DFT results

## Ba2Mg12Ag5 (R-3m)
r²SCAN results
Drude plasma frequency: 3.41 eV
root mean square (RMS) electron velocity on the Fermi surface: 4.75 ×10⁵ m/s
electrical resistivity times electron MFP: 22.6 ×10⁻¹⁶ Ω m²
smallest intraband plasma frequency: 3.08 eV
largest principal value of ωp: 3.98 eV
electrical resistivity times electron mean free path (ρ·λ) for transport along the best axis: 17.5 ×10⁻¹⁶ Ω m²

## La3CoTe (Pnma)
r²SCAN+rVV10 results
Drude plasma frequency: 1.68 eV
root mean square (RMS) electron velocity on the Fermi surface: 2.78 ×10⁵ m/s
electrical resistivity times electron MFP: 50.4 ×10⁻¹⁶ Ω m²
smallest intraband plasma frequency: 0.90 eV
largest principal value of ωp: 2.33 eV
electrical resistivity times electron mean free path (ρ·λ) for transport along the best axis: 28.2 ×10⁻¹⁶ Ω m²

## CaCu4Ga6 (P-6m2)
r²SCAN results
Drude plasma frequency: 5.35 eV
root mean square (RMS) electron velocity on the Fermi surface: 7.48 ×10⁵ m/s
electrical resistivity times electron MFP: 14.6 ×10⁻¹⁶ Ω m²
smallest intraband plasma frequency: 4.92 eV
largest principal value of ωp: 6.12 eV
electrical resistivity times electron mean free path (ρ·λ) for transport along the best axis: 12.2 ×10⁻¹⁶ Ω m²

## Hf2N (P4_2/mnm)
r²SCAN results
Drude plasma frequency: 4.20 eV
root mean square (RMS) electron velocity on the Fermi surface: 5.11 ×10⁵ m/s
electrical resistivity times electron MFP: 14.6 ×10⁻¹⁶ Ω m²
smallest intraband plasma frequency: 3.26 eV
largest principal value of ωp: 5.64 eV
electrical resistivity times electron mean free path (ρ·λ) for transport along the best axis: 8.16 ×10⁻¹⁶ Ω m²

## ZrV4Mn5 (P4/mmm)
r²SCAN results
Drude plasma frequency: 3.89 eV
root mean square (RMS) electron velocity on the Fermi surface: 3.47 ×10⁵ m/s
electrical resistivity times electron MFP: 14.0 ×10⁻¹⁶ Ω m²
smallest intraband plasma frequency: 1.44 eV
largest principal value of ωp: 4.66 eV
electrical resistivity times electron mean free path (ρ·λ) for transport along the best axis: 9.94 ×10⁻¹⁶ Ω m²

## HfCoZn11 (C2/m)
r²SCAN results
Drude plasma frequency: 4.17 eV
root mean square (RMS) electron velocity on the Fermi surface: 5.31 ×10⁵ m/s
electrical resistivity times electron MFP: 17.5 ×10⁻¹⁶ Ω m²
smallest intraband plasma frequency: 3.68 eV
largest principal value of ωp: 4.84 eV
electrical resistivity times electron mean free path (ρ·λ) for transport along the best axis: 14.2 ×10⁻¹⁶ Ω m²

## CaZn2Ge2 (P4/nmm)
r²SCAN results
Drude plasma frequency: 5.28 eV
root mean square (RMS) electron velocity on the Fermi surface: 10.7 ×10⁵ m/s
electrical resistivity times electron MFP: 21.2 ×10⁻¹⁶ Ω m²
smallest intraband plasma frequency: 1.55 eV
largest principal value of ωp: 6.37 eV
electrical resistivity times electron mean free path (ρ·λ) for transport along the best axis: 15.0 ×10⁻¹⁶ Ω m²

## K7N12Cl (R-3)
r²SCAN results
Drude plasma frequency: 1.16 eV
root mean square (RMS) electron velocity on the Fermi surface: 1.66 ×10⁵ m/s
electrical resistivity times electron MFP: 63.8 ×10⁻¹⁶ Ω m²
smallest intraband plasma frequency: 0.84 eV
largest principal value of ωp: 1.29 eV
electrical resistivity times electron mean free path (ρ·λ) for transport along the best axis: 53.1 ×10⁻¹⁶ Ω m²

## Ru2AlP (Cmcm)
r²SCAN results
Drude plasma frequency: 3.67 eV
root mean square (RMS) electron velocity on the Fermi surface: 5.24 ×10⁵ m/s
electrical resistivity times electron MFP: 20.5 ×10⁻¹⁶ Ω m²
smallest intraband plasma frequency: 3.42 eV
largest principal value of ωp: 4.07 eV
electrical resistivity times electron mean free path (ρ·λ) for transport along the best axis: 17.7 ×10⁻¹⁶ Ω m²

## Zr4RhZn3 (P4/mmm)
r²SCAN results
Drude plasma frequency: 3.07 eV
root mean square (RMS) electron velocity on the Fermi surface: 3.74 ×10⁵ m/s
electrical resistivity times electron MFP: 20.5 ×10⁻¹⁶ Ω m²
smallest intraband plasma frequency: 2.44 eV
largest principal value of ωp: 3.34 eV
electrical resistivity times electron mean free path (ρ·λ) for transport along the best axis: 17.9 ×10⁻¹⁶ Ω m²

## CaYRh4Sn2 (P-6m2)
r²SCAN results
Drude plasma frequency: 3.92 eV
root mean square (RMS) electron velocity on the Fermi surface: 4.32 ×10⁵ m/s
electrical resistivity times electron MFP: 15.5 ×10⁻¹⁶ Ω m²
smallest intraband plasma frequency: 2.08 eV
largest principal value of ωp: 4.57 eV
electrical resistivity times electron mean free path (ρ·λ) for transport along the best axis: 11.9 ×10⁻¹⁶ Ω m²

## Ce2Co15Al2 (R-3m)
r²SCAN results
Drude plasma frequency: 2.91 eV
root mean square (RMS) electron velocity on the Fermi surface: 2.41 ×10⁵ m/s
electrical resistivity times electron MFP: 18.9 ×10⁻¹⁶ Ω m²
smallest intraband plasma frequency: 2.79 eV
largest principal value of ωp: 3.15 eV
electrical resistivity times electron mean free path (ρ·λ) for transport along the best axis: 18.4 ×10⁻¹⁶ Ω m²

## Mg2Au5Ga (Pbam)
r²SCAN results
Drude plasma frequency: 7.07 eV
root mean square (RMS) electron velocity on the Fermi surface: 11.4 ×10⁵ m/s
electrical resistivity times electron MFP: 11.5 ×10⁻¹⁶ Ω m²
smallest intraband plasma frequency: 6.74 eV
largest principal value of ωp: 7.49 eV
electrical resistivity times electron mean free path (ρ·λ) for transport along the best axis: 10.5 ×10⁻¹⁶ Ω m²

## EuRh2Ge2 (I4/mmm)
r²SCAN results
Drude plasma frequency: 3.81 eV
root mean square (RMS) electron velocity on the Fermi surface: 4.67 ×10⁵ m/s
electrical resistivity times electron MFP: 17.2 ×10⁻¹⁶ Ω m²
smallest intraband plasma frequency: 3.30 eV
largest principal value of ωp: 4.67 eV
electrical resistivity times electron mean free path (ρ·λ) for transport along the best axis: 12.5 ×10⁻¹⁶ Ω m²

## Ag6InBi (P-6m2)
r²SCAN results
Drude plasma frequency: 5.55 eV
root mean square (RMS) electron velocity on the Fermi surface: 9.01 ×10⁵ m/s
electrical resistivity times electron MFP: 15.6 ×10⁻¹⁶ Ω m²
smallest intraband plasma frequency: 5.45 eV
largest principal value of ωp: 5.77 eV
electrical resistivity times electron mean free path (ρ·λ) for transport along the best axis: 13.9 ×10⁻¹⁶ Ω m²

## BaCa2Pt2 (I4/mmm)
r²SCAN results
Drude plasma frequency: 2.56 eV
root mean square (RMS) electron velocity on the Fermi surface: 3.42 ×10⁵ m/s
electrical resistivity times electron MFP: 29.7 ×10⁻¹⁶ Ω m²
smallest intraband plasma frequency: 2.36 eV
largest principal value of ωp: 2.93 eV
electrical resistivity times electron mean free path (ρ·λ) for transport along the best axis: 23.4 ×10⁻¹⁶ Ω m²

## TaCrMn (Imma)
r²SCAN results
Drude plasma frequency: 2.71 eV
root mean square (RMS) electron velocity on the Fermi surface: 1.97 ×10⁵ m/s
electrical resistivity times electron MFP: 14.4 ×10⁻¹⁶ Ω m²
smallest intraband plasma frequency: 2.61 eV
largest principal value of ωp: 2.90 eV
electrical resistivity times electron mean free path (ρ·λ) for transport along the best axis: 12.4 ×10⁻¹⁶ Ω m²

## YNi5Ga7 (Imm2)
r²SCAN results
Drude plasma frequency: 2.69 eV
root mean square (RMS) electron velocity on the Fermi surface: 3.43 ×10⁵ m/s
electrical resistivity times electron MFP: 27.3 ×10⁻¹⁶ Ω m²
smallest intraband plasma frequency: 2.07 eV
largest principal value of ωp: 3.53 eV
electrical resistivity times electron mean free path (ρ·λ) for transport along the best axis: 17.5 ×10⁻¹⁶ Ω m²

## Y2RhIrAl (Imm2)
r²SCAN results
Drude plasma frequency: 3.51 eV
root mean square (RMS) electron velocity on the Fermi surface: 4.39 ×10⁵ m/s
electrical resistivity times electron MFP: 19.8 ×10⁻¹⁶ Ω m²
smallest intraband plasma frequency: 2.37 eV
largest principal value of ωp: 4.88 eV
electrical resistivity times electron mean free path (ρ·λ) for transport along the best axis: 12.0 ×10⁻¹⁶ Ω m²

## Cs2YZn3F12 (R-3m)
r²SCAN results
Drude plasma frequency: 1.35 eV
root mean square (RMS) electron velocity on the Fermi surface: 2.47 ×10⁵ m/s
electrical resistivity times electron MFP: 67.4 ×10⁻¹⁶ Ω m²
smallest intraband plasma frequency: 0.09 eV
largest principal value of ωp: 1.66 eV
electrical resistivity times electron mean free path (ρ·λ) for transport along the best axis: 45.1 ×10⁻¹⁶ Ω m²

## Y8GeP3Te3 (R-3m)
r²SCAN+rVV10 results
Drude plasma frequency: 2.85 eV
root mean square (RMS) electron velocity on the Fermi surface: 4.47 ×10⁵ m/s
electrical resistivity times electron MFP: 29.4 ×10⁻¹⁶ Ω m²
smallest intraband plasma frequency: 1.99 eV
largest principal value of ωp: 3.19 eV
electrical resistivity times electron mean free path (ρ·λ) for transport along the best axis: 23.9 ×10⁻¹⁶ Ω m²

## ordered W0.25Mo0.75Te0.5SeS0.5 (P3m1)
r²SCAN+rVV10 results
Drude plasma frequency: 0.51 eV
root mean square (RMS) electron velocity on the Fermi surface: 1.81 ×10⁵ m/s
electrical resistivity times electron MFP: 376 ×10⁻¹⁶ Ω m²
smallest intraband plasma frequency: 0.00 eV
largest principal value of ωp: 0.63 eV
electrical resistivity times electron mean free path (ρ·λ) for transport along the best axis: 250 ×10⁻¹⁶ Ω m²

## MgPdPt14 (P4/mmm)
r²SCAN results
Drude plasma frequency: 5.44 eV
root mean square (RMS) electron velocity on the Fermi surface: 3.41 ×10⁵ m/s
electrical resistivity times electron MFP: 6.39 ×10⁻¹⁶ Ω m²
smallest intraband plasma frequency: 5.20 eV
largest principal value of ωp: 5.56 eV
electrical resistivity times electron mean free path (ρ·λ) for transport along the best axis: 6.27 ×10⁻¹⁶ Ω m²

## La6PtSb2 (P-62m)
r²SCAN+rVV10 results
Drude plasma frequency: 1.62 eV
root mean square (RMS) electron velocity on the Fermi surface: 2.20 ×10⁵ m/s
electrical resistivity times electron MFP: 44.5 ×10⁻¹⁶ Ω m²
smallest intraband plasma frequency: 1.43 eV
largest principal value of ωp: 1.95 eV
electrical resistivity times electron mean free path (ρ·λ) for transport along the best axis: 32.2 ×10⁻¹⁶ Ω m²